[PBEsol ΔSCF on r2SCAN+rVV10 geometries] silanol-terminated SiO2 (α-cristobalite, (101) face) with 4.9 single ≡Si–OH sites per nm², C atom (in C4H12NO3Si; bonded to 3 H and C; one of 3 alike) of the adsorbed product of the step O-SiH2(NHtBu)* + O3 → O-SiH(NHtBu)(OOOH)* (earlier: SiH2(NHtBu)2 binds at O-H and loses NHtBu as tBuNH2), surface coverage 0.61 nm⁻² (remark: its lab check passed, but had no case like this; the product may have lower forms): C 1s binding energy (referenced to the vacuum level of the adsorbate-free surface, calibrated to one measured line) = 290.22 eV